Simulation summary

At the HSE level, monoclinic Ac2 Be1 O4 (P21/c) shows a calculated direct band gap of 5.61 eV, a calculated band gap with SOC of 5.52 eV, a ρ of 9.16 g/cm3 and a decomposition energy (negative if stable) of 20 meV atom⁻¹.

According to r²SCAN, orthorhombic Ga5 La2 Pd3 (Ibam) has a V/N of 19.5 Å3/atom.

At the r²SCAN level, tetragonal Fe4 Ge4 Mo1 (I4/m) shows a bulk elastic modulus of 76 GPa.

At the r²SCAN level, hexagonal Au12 Ba3 Cs1 La4 Zn4 (P6/mmm) shows a surface energy for the energetically favored orientation and termination of 0.18 J/m2 and a work function Φ for the most stable facet and termination of 2.12 eV.

According to HSE, MgSn2S3 (Pnma) has a calculated band gap E_g of 2.08 eV.

At the r²SCAN level, Cu2MnGeSe4 (Pmn21) shows a bulk elastic modulus of 64 GPa.

According to r²SCAN, monoclinic La1 O12 Y7 (C2/c) has a V/N of 15.3 Å3/atom.

According to r2SCAN, against HSE06's band edges, the hydrogen interstitial (H_{i}) in monoclinic Cu2 Ga2 S3 Te1 (C2) has an E_C − E_D of 0.78 eV, a depth of the defect's deepest level from the nearer band edge of 0.78 eV, an acceptor level position above E_v of 0.99 eV and an E_f(H_i⁺, E_F = E_VBM) of 0.91 eV.

At the r²SCAN level, the hydrogen interstitial (H_{i}) in cubic C26 Sc6 Ti20 W1 (Fm-3m) shows a binding energy (BE) of one additional H atom of 1.62 eV, a V(host + one H atom) − V(host) of -0.6 Å3 and a H-induced change in net cell magnetic moment (one atom added) of -1.03 μB.

According to r2SCAN+rVV10, the (11-20) surface of ZnAlAsSe (R3m) has a surface energy γ of 0.77 J/m2.

According to r2SCAN+rVV10, the (02-21) face of rhombohedral Br6 Cs2 Ge1 Sn1 (R3) has a surface energy γ of 0.21 J/m2.

At the r²SCAN level, a neutral cadmium vacancy (V_{Cd}) in orthorhombic As2 Ba2 Cd1 (Ibam) (Cd-rich) shows a ΔE_f of 1.45 eV.

At the r²SCAN level, rhombohedral F48 Ge1 Mg7 Sn8 (R-3) shows a calculated band gap E_g of 3.72 eV.

According to PBE0, monoclinic Ga1 O21 Si6 Y5 (C2) has a calculated band gap E_g of 7.14 eV.

At the r2SCAN+rVV10 level, tetragonal Li1 Mg1 Na1 Se4 Sn1 (I-4) shows a calculated band gap E_g of 2.47 eV.

At the r²SCAN level, orthorhombic Ge2 Lu6 Pt1 Si8 (Pmm2) shows a magnetization M of 0.00 μB per atom.